| compound | symmetry | system | functional | remark | result |
|---|---|---|---|---|---|
| tetragonal Ti2TaSb | P4/mmm, tetragonal | (110) face, 9.7 Å film | r2SCAN | - | near-Fermi-level density of states (DOS, window half-width ≈ 0.2 eV) 0.816 states/eV per atom |
| Au4GaSnSb2 | I4/mmm | - | HISS | doubtful | near-Fermi-level density of states (DOS, window half-width ≈ 0.2 eV) 0.409 states/eV per atom |
| rhombohedral Zr3N2 | R-3c, rhombohedral | (0001) face, 5.2 Å film | r2SCAN | - | near-Fermi-level density of states (DOS, window half-width ≈ 0.2 eV) 0.980 states/eV per atom |
| trigonal TaTi2SiC4 | P3m1, trigonal | (11-20) face, 8.2 Å film | MGGAC | - | near-Fermi-level density of states (DOS, window half-width ≈ 0.2 eV) 0.191 states/eV per atom |
| ZnInGa | - | (001)-oriented slab, about 12 Å thick (on the ordered crystal's own axes), with Pb for the outermost Ga | PBEsol | - | near-Fermi-level density of states (DOS, window half-width ≈ 0.2 eV) 0.392 states/eV per atom |
| tetragonal CaRuBN | P4/nmm, tetragonal | - | v2-sregTM | - | near-Fermi-level density of states (DOS, window half-width ≈ 0.2 eV) 0.505 states/eV per atom |
| monoclinic Nb2V2C3 | C2/m, monoclinic | (001) face, 10.0 Å film | r2SCAN | - | near-Fermi-level density of states (DOS, window half-width ≈ 0.2 eV) 0.491 states/eV per atom |
| tetragonal YScAs | P4/nmm, tetragonal | (100) face, 4.1 Å film | PBEsol | - | near-Fermi-level density of states (DOS, window half-width ≈ 0.2 eV) 1.613 states/eV per atom |
| tetragonal LaCo2As2 | I4/mmm, tetragonal | (101) face, 3.7 Å film | WC | - | near-Fermi-level density of states (DOS, window half-width ≈ 0.2 eV) 0.937 states/eV per atom; spin polarization around the Fermi energy -67.82 %; largest atomic spin magnetic moment 0.403 μ_B |
| MnCu3Al6 | P3m1 | (11-20) surface, 4.1 Å film | r2SCAN | doubtful | near-Fermi-level density of states (DOS, window half-width ≈ 0.2 eV) 0.359 states/eV per atom |
| monoclinic K2RuBr6 | C2/m, monoclinic | - | vdW-DF | - | near-Fermi-level density of states (DOS, window half-width ≈ 0.2 eV) 0.668 states/eV per atom; spin polarization around the Fermi energy -99.94 %; largest atomic spin magnetic moment 1.345 μ_B |
| YNi2Zn4 | P42/mnm | (001) surface, 4.0 Å film | LDA | - | near-Fermi-level density of states (DOS, window half-width ≈ 0.2 eV) 0.617 states/eV per atom |
| cubic elemental silver (Ag) | Fm-3m, cubic | (311) face, 12.2 Å film | LDA | - | near-Fermi-level density of states (DOS, window half-width ≈ 0.2 eV) 0.258 states/eV per atom |
| Nb2Co7 | - | (001)-oriented slab, about 12 Å thick, with Ru for the outermost Co | PBEsol | - | near-Fermi-level density of states (DOS, window half-width ≈ 0.2 eV) 1.235 states/eV per atom; spin polarization around the Fermi energy -21.46 %; largest atomic spin magnetic moment 0.901 μ_B |
| rhombohedral Pd2NiAu | R-3m, rhombohedral | (10-10) face, 4.0 Å film | r2SCAN | - | near-Fermi-level density of states (DOS, window half-width ≈ 0.2 eV) 0.653 states/eV per atom; spin polarization around the Fermi energy -45.46 %; largest atomic spin magnetic moment 1.246 μ_B |
| tetragonal PdAuIn4 | P4/mmm, tetragonal | - | LDA (VWN) | - | near-Fermi-level density of states (DOS, window half-width ≈ 0.2 eV) 0.353 states/eV per atom |